zinc-blende AlAs (F-43m), C on Al's site, charge -1, no free-carrier scattering by HSE06 (partly with r²SCAN force constants) + T-matrix and Boltzmann transport (remark: the same calculation in r2SCAN missed its lab check on dopants that give free carriers; the defect's scattering is probably a little low; from a small supercell, whose images affect the defect strongly; the force constants are rough) → n_defect for a 10% reduction in κL at 300 K 4.9e+18 per cm³, n_defect for a 50% reduction in κL at 300 K 6.2e+19 per cm³
indium gallium oxide (amorphous, 1 In per 1 Ga), Ga atom (neighbours O at 1.83, 1.85, 1.86 and 1.87 Å; nearest metal Ga at 2.94 Å), defect-free quenched configuration #4 by HSE06 ΔSCF on r²SCAN geometries (remark: not checked against measurements; a learned potential made the glass) → XPS chemical shift ΔEb of the Ga 2p level relative to its mean in the defect-free film 0.21 eV
otherwise clean GaN(10-10) surface, reaction In(CH3)2* → InCH3* + CH3* (decomposition of an adsorbed fragment; the group's CH3 moves to a surface Ga atom that is three or more bonds from its site, and its In atom bonds to a surface N atom that is two bonds from its site) at two bonded surface atoms (Ga-H and N-In(CH3)2), in-plane supercell area 1.32 nm² by transition-state theory on RPBE//r²SCAN+rVV10 (remark: r2SCAN+rVV10 missed its lab check on barriers; the surface rearranged as it relaxed) → log10 of k in 1/s for the activated step at a temperature of 700 °C 11.3, log10 of k in 1/s for the activated step at a temperature of 900 °C 11.5, log10 of k in 1/s for the activated step at a temperature of 1100 °C 11.6
CeO2 (ceria) (Fm-3m, #225), fluorite phase, (001)[110] shear deformation with the remaining strain components free to relax by DFT-PBEsol (remark: past the first instability in r2SCAN) → true (Cauchy) shear stress when sheared by 24.5% 10.9 GPa, true (Cauchy) shear stress when sheared by 28% 11.1 GPa, true (Cauchy) shear stress when sheared by 31.5% 11.0 GPa, true (Cauchy) shear stress when sheared by 35% 10.2 GPa